Simulation summary

tetragonal Rb<sub>2</sub>TaNbO<sub>6</sub> (#123), +3.6% shear, axes [110] and [001] | GGA-PBE | E<sub>strained</sub> − E<sub>unstrained</sub>: 5.738 meV per atom | shear stress τ: 3.789 GPa
orthorhombic MnCoNi<sub>2</sub> (#25), biaxial ε<sub>∥</sub> = -1.5%, (001) plane | MEAM (force field) | E<sub>strained</sub> − E<sub>unstrained</sub>: 3.682 meV per atom | mean in-plane stress σ<sub>∥</sub> (positive = tensile): -3.563 GPa
cubic K<sub>2</sub>SeBr<sub>6</sub> (#225), +2% [111] uniaxial strain | MACE-MPA-0+D3(BJ) (machine-learned potential) | E<sub>strained</sub> − E<sub>unstrained</sub>: 1.037 meV per atom | axial stress under uniaxial loading (tensile positive): 0.502 GPa
h-BN (#194), -3% [1-100] uniaxial strain | GFN1-xTB (tight binding) | E<sub>strained</sub> − E<sub>unstrained</sub>: 20.76 meV per atom | axial stress under uniaxial loading (tensile positive): -24.24 GPa
monoclinic P<sub>4</sub>S<sub>5</sub> (#11), +3.6% shear, axes [100] and [010] | rev-vdW-DF2 | E<sub>strained</sub> − E<sub>unstrained</sub>: 1.008 meV per atom | shear stress τ: 0.395 GPa
orthorhombic MoReS<sub>2</sub>Te<sub>2</sub> (#44), (010) in-plane biaxial strain of +2%, no out-of-plane cell relaxation | PET-MAD-S 1.6 (machine-learned potential) | E<sub>strained</sub> − E<sub>unstrained</sub>: 7.684 meV per atom | mean in-plane stress σ<sub>∥</sub> (positive = tensile): 2.727 GPa
rhombohedral ScBi<sub>2</sub>AlO<sub>6</sub> (#146), (0001) in-plane biaxial strain of +3%, no out-of-plane cell relaxation | SevenNet-l3i5 (machine-learned potential) | E<sub>strained</sub> − E<sub>unstrained</sub>: 20.88 meV per atom | mean in-plane stress σ<sub>∥</sub> (positive = tensile): 7.968 GPa
α-SnO (P4/nmm), +3.6% biaxial strain in the (001) plane | PBE+D3 | E<sub>strained</sub> − E<sub>unstrained</sub>: 20.74 meV per atom | mean in-plane stress σ<sub>∥</sub> (positive = tensile): 4.720 GPa
SnSb<sub>2</sub>S<sub>2</sub>Te<sub>2</sub>, 2D slab, in-plane ε<sub>xx</sub> = ε<sub>yy</sub> = +1% | PET-OMAD-S (machine-learned potential) | E<sub>strained</sub> − E<sub>unstrained</sub>: 0.693 meV per atom | mean in-plane stress (σ<sub>xx</sub> + σ<sub>yy</sub>)/2 (negative in compression): 0.543 N/m
rock-salt LiH, biaxial ε<sub>∥</sub> = -1%, (001) plane | GGA-PBEsol | E<sub>strained</sub> − E<sub>unstrained</sub>: 0.758 meV per atom | mean in-plane stress σ<sub>∥</sub> (positive = tensile): -1.057 GPa
tetradymite-type Sb<sub>2</sub>SeTe<sub>2</sub>, biaxial ε<sub>∥</sub> = -1%, (0001) plane | SevenNet-l3i5+D3(BJ) (machine-learned potential) | E<sub>strained</sub> − E<sub>unstrained</sub>: 0.998 meV per atom | mean in-plane stress σ<sub>∥</sub> (positive = tensile): -0.548 GPa
hexagonal Ni<sub>3</sub>Cu<sub>3</sub>Sn<sub>2</sub> (#187), +4.5% shear, axes [11-20] and [1-100] | PET-OMAD-S (machine-learned potential) | E<sub>strained</sub> − E<sub>unstrained</sub>: 3.727 meV per atom | shear stress τ: 2.104 GPa
tetragonal In<sub>2</sub>PAs (#115), biaxial ε<sub>∥</sub> = -0.5%, (001) plane | CHGNet 0.3.0 (machine-learned potential) | E<sub>strained</sub> − E<sub>unstrained</sub>: 0.088 meV per atom | mean in-plane stress σ<sub>∥</sub> (positive = tensile): -0.057 GPa
rock-salt YN (Fm-3m), -1.6% biaxial strain in the (001) plane | LDA | E<sub>strained</sub> − E<sub>unstrained</sub>: 9.750 meV per atom | mean in-plane stress σ<sub>∥</sub> (positive = tensile): -7.289 GPa
rhombohedral Bi<sub>2</sub>Te<sub>3</sub> (#166), biaxial ε<sub>∥</sub> = -1.5%, (0001) plane | PET-OMat-S+D3(BJ) (machine-learned potential) | E<sub>strained</sub> − E<sub>unstrained</sub>: 2.205 meV per atom | mean in-plane stress σ<sub>∥</sub> (positive = tensile): -0.715 GPa
monoclinic TiV<sub>3</sub>O<sub>8</sub> (#10), biaxial ε<sub>∥</sub> = -1.5%, (001) plane | CHGNet 0.3.0 (machine-learned potential) | E<sub>strained</sub> − E<sub>unstrained</sub>: 2.552 meV per atom | mean in-plane stress σ<sub>∥</sub> (positive = tensile): -2.679 GPa
rock-salt ZnO (Fm-3m), +4.5% shear strain between [110] and [001] | r²SCAN | E<sub>strained</sub> − E<sub>unstrained</sub>: 6.001 meV per atom | shear stress τ: 4.275 GPa
monoclinic Mg<sub>3</sub>Al<sub>2</sub>N<sub>4</sub> (#15), -3% [001] uniaxial strain | GGA-PBE | E<sub>strained</sub> − E<sub>unstrained</sub>: 4.528 meV per atom | axial stress under uniaxial loading (tensile positive): -3.921 GPa
rhombohedral NiCu<sub>3</sub> (#166), biaxial ε<sub>∥</sub> = -1%, (0001) plane | MEAM (force field) | E<sub>strained</sub> − E<sub>unstrained</sub>: 2.362 meV per atom | mean in-plane stress σ<sub>∥</sub> (positive = tensile): -3.380 GPa
orthorhombic MgSnO<sub>2</sub> (#74), under uniaxial strain of +1.5% in the [010] direction, other dimensions fixed | SevenNet-l3i5+D3(BJ) (machine-learned potential) | E<sub>strained</sub> − E<sub>unstrained</sub>: 2.194 meV per atom | axial stress under uniaxial loading (tensile positive): 2.796 GPa
rhombohedral In<sub>6</sub>AlSb<sub>7</sub> (#146), biaxial ε<sub>∥</sub> = -3.6%, (0001) plane | PET-OMat-S (machine-learned potential) | E<sub>strained</sub> − E<sub>unstrained</sub>: 25.24 meV per atom | mean in-plane stress σ<sub>∥</sub> (positive = tensile): -3.321 GPa
Ba3ZrRu2O9 (P63/mmc), -3.6% biaxial strain in the (0001) plane, other dimensions held | PET-OMAD-S (machine-learned potential) | E<sub>strained</sub> − E<sub>unstrained</sub>: 38.38 meV per atom | mean in-plane stress σ<sub>∥</sub> (positive = tensile): -13.71 GPa
orthorhombic Ca<sub>2</sub>SnO<sub>4</sub> (#55), +3.6% shear, axes [100] and [010] | rigid-ion Morse (force field) | E<sub>strained</sub> − E<sub>unstrained</sub>: 4.096 meV per atom | shear stress τ: 2.757 GPa
orthorhombic AuCuIn (#63), biaxial ε<sub>∥</sub> = +2%, (001) plane | PET-MAD-S 1.6 (machine-learned potential) | E<sub>strained</sub> − E<sub>unstrained</sub>: 4.701 meV per atom | mean in-plane stress σ<sub>∥</sub> (positive = tensile): 2.120 GPa
monoclinic NiCu<sub>5</sub> (#12), biaxial ε<sub>∥</sub> = -1.5%, (001) plane | PET-OMat-S (machine-learned potential) | E<sub>strained</sub> − E<sub>unstrained</sub>: 5.119 meV per atom | mean in-plane stress σ<sub>∥</sub> (positive = tensile): -4.857 GPa
ferroelectric NaNO<sub>2</sub>, -0.8% [001] uniaxial strain | GGA-PBEsol | E<sub>strained</sub> − E<sub>unstrained</sub>: 0.279 meV per atom | axial stress under uniaxial loading (tensile positive): -0.511 GPa
trigonal MgZn<sub>2</sub>O<sub>3</sub> (#164), biaxial ε<sub>∥</sub> = +4.5%, (0001) plane | rigid-ion Morse (force field) | E<sub>strained</sub> − E<sub>unstrained</sub>: 39.14 meV per atom | mean in-plane stress σ<sub>∥</sub> (positive = tensile): 14.01 GPa
tetragonal Sr<sub>2</sub>ZrSnO<sub>6</sub> (#83), biaxial ε<sub>∥</sub> = -1%, (110) plane | PET-OMat-S (machine-learned potential) | E<sub>strained</sub> − E<sub>unstrained</sub>: 2.913 meV per atom | mean in-plane stress σ<sub>∥</sub> (positive = tensile): -3.374 GPa
monoclinic Hf<sub>3</sub>Zr<sub>3</sub>N<sub>4</sub>O<sub>6</sub> (#8), +3% [010] uniaxial strain | GGA-PBE | E<sub>strained</sub> − E<sub>unstrained</sub>: 8.429 meV per atom | axial stress under uniaxial loading (tensile positive): 6.452 GPa
rhombohedral In<sub>2</sub>O<sub>3</sub>, biaxial ε<sub>∥</sub> = -0.5%, (10-10) plane | GGA-PBE | E<sub>strained</sub> − E<sub>unstrained</sub>: 0.552 meV per atom | mean in-plane stress σ<sub>∥</sub> (positive = tensile): -1.108 GPa
orthorhombic Co<sub>2</sub>Al<sub>13</sub>Cd (#38), biaxial ε<sub>∥</sub> = -1%, (001) plane | CHGNet 0.3.0 (machine-learned potential) (remark: doubtful: it relaxed to a cell whose proportions differ from the given one's by over 8%) | E<sub>strained</sub> − E<sub>unstrained</sub>: 0.867 meV per atom | mean in-plane stress σ<sub>∥</sub> (positive = tensile): -0.802 GPa
tetragonal BaTiO<sub>3</sub>, under uniaxial strain of +1% in the [001] direction, other dimensions fixed | GGA-PBE | E<sub>strained</sub> − E<sub>unstrained</sub>: 0.201 meV per atom | axial stress under uniaxial loading (tensile positive): 0.859 GPa